Simulation summary

cubic Sn3SiC4 (P-43m) by DFT (PBEsol) => orientationally averaged effective hole mass (harmonic average) 0.500 m_e, Hill shear modulus 101.9 GPa, Hill-averaged Young's modulus 250.5 GPa, C11 243.7 GPa, C12 108.9 GPa
monoclinic Hf3Ge3N8 (C2) by r2SCAN meta-GGA => orientationally averaged effective hole mass (harmonic average) 0.968 m_e
trigonal AlKSiO4 (P31c), biaxial ε_∥ = -1%, (0001) plane by AM05 => orientationally averaged effective hole mass (harmonic average) 1.915 m_e, strain energy per atom 1.051 meV per atom, avg. in-plane stress (+ = tension) -1.203 GPa
KBr (Fm-3m), on the lattice of KCl by PBE+SOC => orientationally averaged effective hole mass (harmonic average) 1.052 m_e
rhombohedral TiSi3O8 (R-3m), biaxial ε_∥ = -0.75%, (11-20) plane by DFT (PBEsol) => orientationally averaged effective hole mass (harmonic average) 1.481 m_e, strain energy per atom 1.372 meV per atom, avg. in-plane stress (+ = tension) -1.440 GPa
beta-Si3N4, ε_[0001] = -0.5%, uniaxial by GFN1-xTB (tight binding) => orientationally averaged effective hole mass (harmonic average) 1.712 m_e, strain energy per atom 0.288 meV per atom, applied uniaxial stress (σ > 0 for tension) -1.632 GPa
monoclinic Cd5PbS2Se4 (Cm) by DFT (PBEsol) (remark: doubtful) => orientationally averaged effective hole mass (harmonic average) 0.899 m_e
monoclinic Mo4Se3S5 (Cm) by r²SCAN+rVV10 => orientationally averaged effective hole mass (harmonic average) 0.803 m_e
trigonal MoWSe4 (P-3m1), at a pressure of 3 GPa by DFT-LDA => orientationally averaged effective hole mass (harmonic average) 0.871 m_e
Mg3CdZn2O6 (Cm) by DFT (PBEsol) (remark: doubtful) => orientationally averaged effective hole mass (harmonic average) 0.961 m_e
monoclinic Ge3SnO8 (P2/m) by r2SCAN meta-GGA => orientationally averaged effective hole mass (harmonic average) 1.354 m_e
hexagonal AlN (P63/mmc), at a pressure of 1.5 GPa by rev-vdW-DF2 => orientationally averaged effective hole mass (harmonic average) 1.795 m_e
monoclinic LiNa5F6 (C2/m), ε_[100] = -0.5%, uniaxial by DFT (PBE) (remark: doubtful) => orientationally averaged effective hole mass (harmonic average) 2.590 m_e
Li2TaNbO6 (R-3), at 2 GPa by DFT (PBE) (remark: doubtful) => orientationally averaged effective hole mass (harmonic average) 1.766 m_e
GeSi2O6 (C2), +1.5% shear strain between [100] and [010] by DFT (PBE) (remark: doubtful) => orientationally averaged effective hole mass (harmonic average) 3.435 m_e
Ga3Al2N5 (R3m), -0.75% biaxial strain in the (0001) plane by r2SCAN meta-GGA => orientationally averaged effective hole mass (harmonic average) 0.581 m_e, strain energy per atom 1.947 meV per atom, avg. in-plane stress (+ = tension) -3.661 GPa
monoclinic TaScCl8 (P2) by PBE+D3(BJ) (remark: doubtful) => orientationally averaged effective hole mass (harmonic average) 2.147 m_e
SnO (Pmn21), -3% biaxial strain in the (010) plane, other dimensions held by LAK => orientationally averaged effective hole mass (harmonic average) 0.972 m_e
trigonal ZnMg5Te6 (P31m) by r2SCAN meta-GGA => orientationally averaged effective hole mass (harmonic average) 0.459 m_e
rhombohedral Al2AsSb (R3m) by DFT (PBE) => orientationally averaged effective hole mass (harmonic average) 0.176 m_e
rock-salt SrSe by DFT (PBEsol) => orientationally averaged effective hole mass (harmonic average) 0.404 m_e
tetragonal TaLuO4 (P-4m2) by DFT-LDA (remark: doubtful) => orientationally averaged effective hole mass (harmonic average) 1.263 m_e
orthorhombic TaScSr2O6 (Amm2) by DFT (PBEsol) (remark: doubtful) => orientationally averaged effective hole mass (harmonic average) 1.436 m_e
HfO2 (Pca21), +2% biaxial strain in the (001) plane by DFT (PBEsol) => orientationally averaged effective hole mass (harmonic average) 1.892 m_e, avg. in-plane stress (+ = tension) 8.855 GPa
orthorhombic In2Ba2O5, ε_[100] = -0.75%, uniaxial by DFT (PBEsol) (remark: doubtful) => orientationally averaged effective hole mass (harmonic average) 0.712 m_e
orthorhombic Zr2HfSiO8 (Pmm2) by DFT (PBE) => orientationally averaged effective hole mass (harmonic average) 1.454 m_e
In6Se5S, sheet by r2SCAN meta-GGA (remark: doubtful) => orientationally averaged effective hole mass (harmonic average) 6.454 m_e
monoclinic In2GeSiO7 (Cm), biaxial ε_∥ = +2.4%, (010) plane by DFT (PBE) (remark: doubtful) => orientationally averaged effective hole mass (harmonic average) 2.721 m_e
monoclinic ZrGe2Si3N8 (Pm) by DFT (PBEsol) (remark: doubtful) => orientationally averaged effective hole mass (harmonic average) 1.411 m_e
rhombohedral LiSbF4 (R-3m) by DFT-LDA (remark: doubtful) => orientationally averaged effective hole mass (harmonic average) 6.662 m_e
trigonal TiZrHfPb3O9 (P3m1) by DFT (PBE) => orientationally averaged effective hole mass (harmonic average) 0.709 m_e
K2TaSbO6 (Fm-3m) by DFT (PBE) (remark: doubtful) => orientationally averaged effective hole mass (harmonic average) 1.453 m_e